Simulation summary

r2SCAN+rVV10 predicts that Al1 Mn1 Y1 [Imma] has a crystallographic density Dx of 4.74 g/cm³, a formation energy ΔEcp relative to the most competing phases of -17 meV atom⁻¹, a crystal binding energy relative to isolated atoms of 4.23 eV atom⁻¹ and an electronic DOS g(EF) of 0.79 per eV per atom. r2SCAN+rVV10 gives Bi1 H1 Sr2 [P4/nmm] a crystallographic density Dx of 5.76 g/cm³ and a crystal binding energy relative to isolated atoms of 3.20 eV atom⁻¹. PBE predicts that YFeC [P4/nmm] has a crystallographic density Dx of 5.85 g/cm³, a formation energy ΔEcp relative to the most competing phases of -9 meV atom⁻¹, a crystal binding energy relative to isolated atoms of 5.89 eV atom⁻¹ and an electronic DOS g(EF) of 0.86 per eV per atom. PBE gives Heusler Ru2NbGa [Fm-3m] a crystallographic density Dx of 10.19 g/cm³, a formation energy ΔEcp relative to the most competing phases of -241 meV atom⁻¹, a crystal binding energy relative to isolated atoms of 6.27 eV atom⁻¹ and an electronic DOS g(EF) of 0.07 per eV per atom. PBE predicts that Mn3NiP4 [Pm] has a crystallographic density Dx of 6.21 g/cm³, a formation energy ΔEcp relative to the most competing phases of -13 meV atom⁻¹, a crystal binding energy relative to isolated atoms of 4.40 eV atom⁻¹ and an electronic DOS g(EF) of 0.25 per eV per atom. r2SCAN+U predicts that Nd2 Ni1 O4 [Cmce] has a crystallographic density Dx of 7.44 g/cm³ and a formation energy ΔEcp relative to the most competing phases of 29 meV atom⁻¹. optB86b-vdW gives Cu1 Sb1 Se2 [Cmc21] a crystallographic density Dx of 5.82 g/cm³ and a formation energy ΔEcp relative to the most competing phases of 32 meV atom⁻¹. r2SCAN+U predicts that Mn7 O8 [Fm-3m] has a crystallographic density Dx of 5.01 g/cm³. r2SCAN+rVV10 gives Mn2O(PO4) [C2/c] a crystallographic density Dx of 4.04 g/cm³ and a crystal binding energy relative to isolated atoms of 5.38 eV atom⁻¹. r2SCAN predicts that Sr2FeN2 [I4/mmm] has a crystallographic density Dx of 4.58 g/cm³ and a crystal binding energy relative to isolated atoms of 4.18 eV atom⁻¹. r2SCAN gives Bi1 Cr1 Cs5 O3 [Cmcm] a crystallographic density Dx of 4.26 g/cm³ and a crystal binding energy relative to isolated atoms of 3.12 eV atom⁻¹. r2SCAN+U predicts that Fe5 O6 [P-1] has a crystallographic density Dx of 5.28 g/cm³ and a formation energy ΔEcp relative to the most competing phases of 69 meV atom⁻¹. PBE predicts that Ce1 Co5 P3 [Cmcm] has a crystallographic density Dx of 7.55 g/cm³, a crystal binding energy relative to isolated atoms of 5.24 eV atom⁻¹ and an electronic DOS g(EF) of 0.60 per eV per atom. r2SCAN gives La1 Li1 O4 Si1 [Cc] a crystallographic density Dx of 4.54 g/cm³ and a crystal binding energy relative to isolated atoms of 6.31 eV atom⁻¹. r2SCAN+rVV10 predicts that B4 Nb1 S2 Ta2 [P3m1] has a crystallographic density Dx of 8.44 g/cm³, a crystal binding energy relative to isolated atoms of 7.03 eV atom⁻¹ and an electronic DOS g(EF) of 0.20 per eV per atom. In the lab, Rh1 Sc1 Si2 (ordered YZn3 type, Pnma) shows a density of 5.62 g/cm³ (from lattice constants, X-ray diffraction). r2SCAN gives Rh1 Sc1 Si2 [Cmcm] a crystallographic density Dx of 5.62 g/cm³, a formation energy ΔEcp relative to the most competing phases of 50 meV atom⁻¹, a crystal binding energy relative to isolated atoms of 5.60 eV atom⁻¹ and an electronic DOS g(EF) of 0.24 per eV per atom. r2SCAN predicts that As4 Cu2 K1 [Fddd] has a crystallographic density Dx of 5.08 g/cm³, a formation energy ΔEcp relative to the most competing phases of 14 meV atom⁻¹, a crystal binding energy relative to isolated atoms of 3.09 eV atom⁻¹ and an electronic DOS g(EF) of 0.21 per eV per atom. r2SCAN gives Fe1 Mn1 [P4/mmm] a crystallographic density Dx of 7.25 g/cm³, a formation energy ΔEcp relative to the most competing phases of 61 meV atom⁻¹, a crystal binding energy relative to isolated atoms of 3.89 eV atom⁻¹ and an electronic DOS g(EF) of 0.42 per eV per atom. r2SCAN predicts that F6 Sr1 V2 [C2/m] has a crystallographic density Dx of 3.66 g/cm³, a formation energy ΔEcp relative to the most competing phases of 58 meV atom⁻¹ and a crystal binding energy relative to isolated atoms of 5.21 eV atom⁻¹. r2SCAN predicts that B2 Ru2 Zn1 [Cmmm] has a crystallographic density Dx of 9.15 g/cm³, a formation energy ΔEcp relative to the most competing phases of 91 meV atom⁻¹, a crystal binding energy relative to isolated atoms of 5.51 eV atom⁻¹ and an electronic DOS g(EF) of 0.35 per eV per atom. r2SCAN predicts that C6 Fe2 N6 Os1 [P-31m] has a crystallographic density Dx of 3.71 g/cm³, a formation energy ΔEcp relative to the most competing phases of 223 meV atom⁻¹ and a crystal binding energy relative to isolated atoms of 5.94 eV atom⁻¹. r2SCAN predicts that Ba2 Bi1 I4 Rb3 [P63/mmc] has a crystallographic density Dx of 4.16 g/cm³, a formation energy ΔEcp relative to the most competing phases of 23 meV atom⁻¹ and a crystal binding energy relative to isolated atoms of 3.01 eV atom⁻¹. r2SCAN+rVV10 gives HfTeSe [Cm] a crystallographic density Dx of 7.47 g/cm³, a formation energy ΔEcp relative to the most competing phases of 12 meV atom⁻¹ and a crystal binding energy relative to isolated atoms of 5.22 eV atom⁻¹. r2SCAN+U gives Cu1 F6 V1 [P-1] a crystallographic density Dx of 3.91 g/cm³ and a formation energy ΔEcp relative to the most competing phases of -25 meV atom⁻¹.